| Formula | Symmetry | System | Method | Remark | Result |
|---|---|---|---|---|---|
| Ba<sub>4</sub>CoTa<sub>2</sub>NbO<sub>12</sub> | #166 | - | r2SCAN | - | bulk elastic modulus 143 GPa |
| Zn<sub>12</sub>As<sub>7</sub>Te<sub>2</sub> | #8 | - | r2SCAN | - | calculated density 5.65 g/cc; energy relative to competing phases 29 meV atom⁻¹; atomization energy per atom 2.27 eV atom⁻¹; N(E<sub>F</sub>) 0.17 per eV per atom |
| manganese palladium iodide MnPd<sub>4</sub>I | #139 | - | r2SCAN | the magnetic order is undecided | highest magnetic moment on any atom 4.13 μ_B; saturation magnetic polarisation J<sub>s</sub> 0.51 T; absolute spin polarisation at the Fermi level 27 %; energy advantage of parallel spin alignment over the best alternative arrangement 2 meV per magnetic atom |
| Ti<sub>2</sub>V<sub>8</sub>Cd<sub>2</sub>Al<sub>4</sub>C<sub>5</sub> | #164 | - | r2SCAN | - | net spin moment 0.00 Bohr magnetons per atom |
| AgPN2 | I-42d | - | r2SCAN | - | E<sub>form</sub> -0.17 eV atom⁻¹ |
| Li-Cu-Al compound Li<sub>2</sub>CuAl | #216 | - | r2SCAN | - | net spin moment 0.00 Bohr magnetons per atom |
| Th2Bi | I4/mmm | - | r2SCAN+rVV10 | - | bulk elastic modulus 81 GPa |
| L21 Au<sub>2</sub>MnAl | - | - | r2SCAN | - | atomic volume 16.1 Å³/atom |
| neodymium nickel oxide Nd<sub>2</sub>NiO<sub>4</sub> | #71 | - | r2SCAN+U | - | calculated density 7.07 g/cc; energy relative to competing phases 92 meV atom⁻¹ |
| potassium scandium selenide KSc<sub>30</sub>Se<sub>45</sub> | #12 | - | r2SCAN | - | calculated density 4.04 g/cc; energy relative to competing phases 36 meV atom⁻¹; atomization energy per atom 5.03 eV atom⁻¹; N(E<sub>F</sub>) 0.18 per eV per atom |
| Sn7Ge24MoSbTe31 | R3m | - | r2SCAN+rVV10 | - | atomic volume 28.2 Å³/atom |
| Na<sub>10</sub>YSb<sub>9</sub>Te<sub>20</sub> | #15 | - | r2SCAN | - | E<sub>form</sub> -0.64 eV atom⁻¹ |
| potassium copper telluride KCuTe | #194 | - | HSE06 | - | calculated smallest direct band-gap energy E<sub>g</sub>,dir 1.75 eV; calculated fundamental gap including spin–orbit effects 1.56 eV |
| rhombohedral LiNO3 | R-3c | - | r2SCAN | - | net spin moment 0.00 Bohr magnetons per atom |
| manganese niobium nitride MnNb<sub>35</sub>N<sub>18</sub> | #1 | - | r2SCAN | - | atomic volume 13.4 Å³/atom |
| Y3Mn2Co4 | I41/amd | - | r2SCAN | - | bulk elastic modulus 96 GPa |
| Ba<sub>6</sub>Si<sub>2</sub>O | #14 | - | r2SCAN | - | E<sub>form</sub> -0.86 eV atom⁻¹ |
| thulium nickel aluminum silicide Tm<sub>3</sub>NiAl<sub>3</sub>Si<sub>2</sub> | #189 | - | r2SCAN | - | atomic volume 18.0 Å³/atom |
| Cs<sub>2</sub>Hf<sub>4</sub>Zr<sub>2</sub>C<sub>3</sub>O<sub>6</sub> | #14 | - | r2SCAN | - | calculated density 7.98 g/cc; energy relative to competing phases 56 meV atom⁻¹; atomization energy per atom 6.91 eV atom⁻¹; N(E<sub>F</sub>) 0.16 per eV per atom |
| half-Heusler NbRuSb | - | start: r²SCAN | GW (G0W0 from r2SCAN) | - | calculated VBM–CBM gap 0.59 eV |
| yttrium molybdenum oxide YMo<sub>19</sub>O<sub>59</sub> | #1 | - | r2SCAN+U | - | E<sub>form</sub> -1.93 eV atom⁻¹ |
| manganese nickel cadmium antimonide MnNi<sub>2</sub>CdSb<sub>2</sub> | #122 | (110) facet | r2SCAN | - | specific surface energy 1.03 J/m^2 |
| yttrium rhenium oxide Y<sub>3</sub>ReO<sub>7</sub> | #20 | - | HSE06 | - | calculated smallest direct band-gap energy E<sub>g</sub>,dir 1.86 eV |
| paramelaconite (Cu<sub>4</sub>O<sub>3</sub>) | - | - | r2SCAN+U | - | net spin moment 0.00 Bohr magnetons per atom |